Simulation summary

Task: estimate the PBEsol result for the (010) surface plane of monoclinic Ge2Sc2SeTe4 [Cm] (thickness t = 5.8 Å).
Answer: surface energy 0.21 J/m²

Q: What does PBEsol give for the (11-20) surface plane of rhombohedral Ba2N (barium nitride) [R-3m] (thickness t = 7.9 Å)?
A: The surface energy is 0.25 J/m².